{"formula": "As3 Cd1 Lu1 Zn2", "sg": "P-3m1", "xc": "r2SCAN", "mean atomic volume [Å³ per atom]": 22}
{"formula": "Hf2 O5 Sn1", "sg": "P21/c", "xc": "HSE06", "calculated VBM–CBM gap [eV]": 3.1}